DFT results

Calculations on tetrakis(dimethylamido)hafnium adsorbed on a full inhibitor layer of (dimethylamino)trimethylsilane (bound by SiMe3(NMe2) → SiC5H14N* + ½ H2; 1.9 per nm²), less one molecule per cell, on clean Ru(0001) surface (cell footprint 1.57 nm²) with r²SCAN+rVV10 yield a nearest-neighbour distance from the molecule's Hf to surface Ru of 2.87 Å, a z-position of the precursor Hf relative to the top heavy atom of the undisturbed layer of -2.1 Å and a total Bader charge of the adsorbed molecule of 0.02 e.